Computed values

Within LAK on r2SCAN geometries, β-Ga2O3:Ti (C2/m, [Ti] = 6.3×10²⁰ cm⁻³, on 1.67% of Ga sites) (periodic array of neutral dopants, site beside 6 O, at the undoped r2SCAN lattice, no spin-orbit coupling) (remark: not checked against measurements; dopant states pin the Fermi level, so the carrier count is an estimate) is found to have a mean energy of the lowest majority-spin Ti d level in the conduction band (above the valence band edge) of 3.43 eV, a bottom of the lowest majority-spin Ti d level in the conduction band (above the valence band edge) of 3.43 eV, a top of the lowest majority-spin Ti d level in the conduction band (above the valence band edge) of 3.44 eV, a filling of the lowest majority-spin Ti d level in the conduction band of 93 % and a share on Ti of the lowest majority-spin Ti d level in the conduction band of 89 %.
The C_{O}–V_{O} center in HfO2 in Pca21 (charge +1, spin 1/2, on the O site with 4 Hf at a mean 2.18 Å and the O site with 4 Hf at a mean 2.18 Å, about C1 symmetry, nucleus: O with 3 Hf at 2.03 to 2.13 Å, 2.78 Å from the atom with the most spin) was studied in r2SCAN on HSE06 geometries (remark: this charge is never the stable one; the electron may be partly the host's own; in a test radical the isotropic part was over 25% off the all-electron value), where its isotropic ¹⁷O hyperfine coupling a equals -15.3 MHz and its axial ¹⁷O hyperfine coupling b (A∥ = a + 2b) equals -6.99 MHz.
Within harmonic transition-state theory on RPBE//rev-vdW-DF2, the reaction Ru(hfac)2(CO)2* → Ru(hfac)2(CO)* + CO* on Ru(0001) precovered with 23.9 B per nm² (1.59 nm² cell, hfac: hexafluoroacetylacetonate) (remark: the barrier may be too high, as the path starts above the reactants' lowest state; the search may have missed a lower arrangement of the layer; may be too fast, as any rise to the separated fragments isn't counted) is found to have a log10 of the reaction probability per collision from the gas (300 °C) of -30.2.
Within r2SCAN on r2SCAN+rVV10 geometries, the reaction Zr-O + NH3 → Zr-NH2 + H-O of one molecule with one Zr-O bond in Zr2Al2O7 with an amorphous structure (lowest found in a search over such bonds) (remark: barely checked against measurements; a learned potential made the glass; probably about 0.2 eV too low, to judge by coupled cluster on molecules; the search is unsure in glasses with a metal; the attacked bond doesn't fully break) is found to have a transition-state energy (relative to the free gas and the empty glass) of 1.37 eV.
Ba-Mo co-doped m-HfO2 (P21/c), 3.12 cat% Ba and 3.12 cat% Mo (stress-free, one quasi-random Hf30BaMoO64 cell) was studied in DFT-LDA (remark: not checked against measurements), where its energy relative to the polar Pca21 phase equals -37.6 meV per formula unit.
Ir(Me-amd)(CO)2* → Ir(CH3NC(CH3)NCH2)(CO)2* + H* on Ir(111) with 5.6 CO nm⁻² preadsorbed (1.61 nm² cell, Me-amd: N,N'-dimethylacetamidinate) was studied in harmonic transition-state theory on RPBE//rev-vdW-DF2 (remark: any barrier to entering the layer is left out; may be too fast, as any rise to the separated fragments isn't counted), where its log10 of the reaction probability per collision from the gas (300 °C, if the layer doesn't block it) equals -26.4.
A surface Ta atom (bonded to H and 3 N, and to O of the adsorbate; level with the adsorbate-free surface's top heavy atom) beside reacted hexafluoroacetylacetone (enol) (split into C5HF6O2 (on Ta) and H (on Ta)) on bare θ-TaN(0001), ending in Ta (coverage 1.12 per nm²) was studied in PBEsol ΔSCF on r2SCAN+rVV10 geometries (remark: its lab check passed, but had no case like this; the surface is metastable, as it has a lower form; its calibration, in a metal, may not carry over; other products may be lower), where its core-level Ta 4f7/2 binding energy (from the Fermi level, calibrated to one measured line) equals 23.03 eV.
Within r2SCAN meta-GGA, an N vacancy near the interface of SiO2 on Si3N4 (0.7 Å into the amorphous Si3N4 from interface 1) (remark: one site in one model; shallow levels aren't counted; the defect moves or rebonds away from this site) is found to have a stable charge with the Fermi level at the VBM of amorphous Si3N4 of 1 e and a stable charge with the Fermi level at the CBM of amorphous Si3N4 of -1 e.
Vanadium at the Bi position in α-Bi2Se3 was studied in r2SCAN+rVV10, where its distance from the V atom to its nearest neighbour, Se (charge +1) equals 2.49 Å, its displacement of the V atom from the lattice site (charge +1) equals 0.18 Å, its distance from the V atom to its nearest neighbour, Se (charge 0) equals 2.59 Å, its displacement of the V atom from the lattice site (charge 0) equals 0.28 Å, its distance from the V atom to its nearest neighbour, Se (charge -1) equals 2.67 Å and its displacement of the V atom from the lattice site (charge -1) equals 0.24 Å.
Within HSE06 hybrid DFT, C substituting for Si close to the interface between SiO2 and 4H-SiC(11-20) (3.8 Å into the 4H-SiC from interface 1, at a site bonded to 4 C, Fermi level at the VBM of 4H-SiC, against graphite and Si) (remark: one site in one model; not checked against measurements) is found to have a formation energy (charge 0) of 3.87 eV.
Within r2SCAN meta-GGA, an interstitial H atom near the interface of a GeO2 layer on Ge(111) (1.5 Å into the amorphous GeO2 from interface 1, bonded to 1 O at charge +1, bonded to 1 O at charge -1, Fermi level at the VBM of Ge, against H2 molecules) (remark: one site in one model; the H stays a proton, with its electrons on the stack's own atoms; not checked against measurements) is found to have a formation energy (charge 0) of 0.36 eV and a formation energy (charge -1) of 0.77 eV.
Nb_Hf point defect close to the interface of amorphous HfO2 on amorphous SiO2 (0.2 Å into the amorphous HfO2 from interface 2, at a site bonded to 7 O) was studied in TASK (remark: one site in one model; shallow levels aren't counted; includes a wider rearrangement of the stack), where its stable charge with the Fermi level at the VBM of amorphous HfO2 equals 1 e and its stable charge with the Fermi level at the CBM of amorphous HfO2 equals -4 e.
Within PBE0-D3(BJ)/SMD//B3LYP-D4, Si(CH3)(OH)2–OSiH3 + HF2⁻(aq) (Si–O cleavage, low-k SiCOH cluster model) (6 further explicit waters, etchant at 1 mol/L, associative path) (remark: this method missed its lab check; the change with temperature is unreliable) is found to have a log10 of the Eyring rate per bond in s⁻¹ (80 °C, 1 mol/L of etchant) of 2.0.
An In atom (bonded to 6 O; 2.69 Å from the defect) at interstitial H (charge -1; as a hydroxyl; nearest metals In at 2.4 Å, In at 2.7 Å, In at 2.7 Å, In at 2.8 Å and Zn at 2.8 Å) in a-In-Zn-O (cation ratio In:Zn = 2:1) was studied in HSE06 on r2SCAN geometries (remark: such values missed their lab check, which had only other elements; a learned potential made the glass; the structure isn't a minimum in HSE06; it may ionize in a larger cell; metals trap two of the electrons, and in HSE06 such forms are almost never as stable as charge +1), where its quadrupole coupling C_Q of ¹¹⁵In equals -209 MHz.
interstitial O near the interface of amorphous Al2O3 on monolayer MoS2 (5.5 Å into the amorphous Al2O3 from interface 1, bonded to 2 Al + 1 O at charge +1, bonded to 3 Al at charge -2, Fermi level at the VBM of monolayer MoS2, against O2 molecules) was studied in r2SCAN+rVV10 (remark: one site in one model; its depth differs with its charge; not checked against measurements), where its formation energy (charge -1) equals 0.97 eV.
The band of the O-H stretch of weakly hydrogen-bonded OH bonded to Ga (one mode per cell) at the reacting site before the step O-GaMe2* + H2O → O-GaMe(OH)* + CH4 (earlier: GaMe3 binds at O-H and loses Me as CH4) on amorphous InGaZnO4 slab bearing 6.9 OH per square nanometer of surface (1.2 nm² cell) was studied in r2SCAN+rVV10 (remark: one small patch, and a learned potential made the glass), where its mean length of the stretching bonds equals 0.969 Å, its Cartesian force constant between the bond's two atoms (along the bond) equals 47.3 eV/Å² and its hydrogen-bond length from H to O equals 2.31 Å.
a near-interface H interstitial at Al2O3 on Al0.25Ga0.75N(0001) (5.0 Å into the Al0.25Ga0.75N from interface 2, the N face, (000-1), of Al0.25Ga0.75N against Al2O3, bonded to 1 N at charge +1, bonded to 1 Al + 2 Ga at charge -1) was studied in HSE06 hybrid DFT (remark: one site in one model; one charge is only metastable; this method missed its lab check; includes rebonding), where its vertical level above valence band of Al0.25Ga0.75N (charge 0 to +1) equals 0.10 eV, its relaxation energy after the vertical transition (charge 0 to +1) equals 3.80 eV and its mass-weighted displacement ΔQ between the charge states (+1/0) equals 7.2 amu^½ Å.
GaSb in F-43m (in compression along [111], other stresses relaxed) was studied in r2SCAN meta-GGA, where its strain energy (at 12% compressive strain) equals 138.1 meV/atom and its strain energy (at 14% compressive strain) equals 187.1 meV/atom.
H interstitial in an amorphous Sn-Zn mixed oxide (Sn:Zn = 1:2 by moles of metal) (Fermi level at the conduction band minimum, against ½H2) was studied in HSE06 (relaxed in HSE06) (remark: a learned potential made the glass; the activation energy is too high, to judge by measurements on In-Ga-Zn oxides), where its standard deviation over samples of the lowest formation energy plus long-range migration barrier (charge +1) equals 0.14 eV.
Within r2SCAN meta-GGA, the point defect Mg_{Al} in AlTiN2 in I41/amd (an ordered alloy) is found to have a Bader charge of Mg of 1.72 e, a magnetic moment of Mg of 0 μB, a relaxation volume of 2.2 Å³ and a shortest Mg-N distance of 2.07 Å.
Within LC-ωPBE-D3(BJ)/SMD//B3LYP-D4, Si–Ge oxidation by HO2⁻(aq) in SiGe modeled as the Si(GeH3)(SiH3)(OH)-GeH3 cluster (3 further explicit waters, etchant at 1 mol/L, multistep oxidation) (remark: this method missed its lab check) is found to have a Gibbs energy of the reactant complex relative to the separated reactants (25 °C) of -13.7 kJ/mol, a Gibbs energy of the first transition state relative to the separated reactants (Si-O forms, 25 °C) of 25.6 kJ/mol, a Gibbs energy of the intermediate relative to the separated reactants (adduct, 25 °C) of 13.6 kJ/mol, a Gibbs energy of the second transition state relative to the separated reactants (Ge-O forms, Si-Ge breaks, O-O breaks and H transfer, 25 °C) of 43.6 kJ/mol and a Gibbs energy of the product complex relative to the separated reactants (25 °C) of -440.5 kJ/mol.
The reaction Ga(CH3)3(g) → Ga(CH3)2* + CH3* (dissociative adsorption; Ga(CH3)2 goes to the P atom and CH3 to the In atom) at two bonded surface atoms (bare In and bare P) on clean (2×2)-reconstructed InP(111)A surface (1.80 nm² cell) was studied in r2SCAN+rVV10, where its Bader charge of the reacting In atom at the transition state equals 0.98 e, its Bader charge of the reacting P atom at the transition state equals -0.98 e, its Bader charge of the reacting Ga atom at the transition state equals 1.25 e and its Bader charge of the reacting C atom at the transition state equals -0.47 e.
an B atom dissolved interstitially in amorphous ZrB2 (relaxed from the largest voids, mean over sites) was studied in r2SCAN meta-GGA (remark: a learned potential made the glass), where its Bader charge of B (at the easiest hop's saddle) equals -0.73 e, its Bader volume of B (at the easiest hop's saddle) equals 10.9 Å³, its magnetic moment of B (at the easiest hop's saddle) equals 0 μB and its distance from B to its nearest atom (at the easiest hop's saddle) equals 1.66 Å.
The mean spectrum of 8 random O atoms in amorphous Ga-Zn oxide (Ga:Zn = 1:1) (defect-free, quenched sample 6, 1 eV broadening, energy scale calibrated to ZnO's measured peak) was studied in r2SCAN with a full core hole (remark: not checked against measurements; a learned potential made the glass), where its peak cross-section of the O K-edge absorption (the only peak) equals 1.13 Mb.